compound  case  functional  remark  result
m-Hf0.5Zr0.5O2 (011) slab in vacuum (P21/c, 8 cation layers)  ordering: alternating Hf/Zr planes, added O (as peroxide): 3 per face per cell, cell area: 38 Å²  r²SCAN+rVV10  not checked against measurements  layer-averaged bond length for cation layer 7 (layer 1 at the face with the higher vacuum level) 2.147 Å; layer-averaged bond length for cation layer 8 (layer 1 at the face with the higher vacuum level) 2.148 Å
reaction Al(CH3O)* → Al* + CH3O* on Al-terminated D023-ZrAl3(110)  -  harmonic transition-state theory on rev-vdW-DF2  this method missed its lab check on barriers; the barrier may be far too high, as the top wasn't joined to the reactant; no saddle, as the path falls straight to the products  lg(k_fwd/s⁻¹) at 200 °C 10.3; lg(k_fwd/s⁻¹) at 300 °C 10.8; lg(k_fwd/s⁻¹) at 400 °C 11.1; log10(k_rev/s⁻¹) at 300 °C, per site at unit coverages 6.5
elementary step SiH2Cl2* → SiHCl2* + H* on the Ni/Si-terminated NiSi(111) surface precovered by 1.3 iPr-amd nm⁻²  1.54 nm² cell, iPr-amd: N,N'-diisopropylacetamidinate  RPBE//rev-vdW-DF2  not checked against measurements  ΔrE for separately adsorbed species -0.60 eV
clean GaP(110)  reaction SbH3(g) → SbH2* + H* (dissociative adsorption; SbH2 goes to the Ga atom and H to the P atom) at two bonded surface atoms (bare Ga and bare P), 1.25 nm² cell  r²SCAN+rVV10  charges from the smooth valence density  total Bader charge of the atoms that came from the gas, at the transition state 0.03 e; total Bader charge of the atoms that came from the gas, with the products adsorbed -0.51 e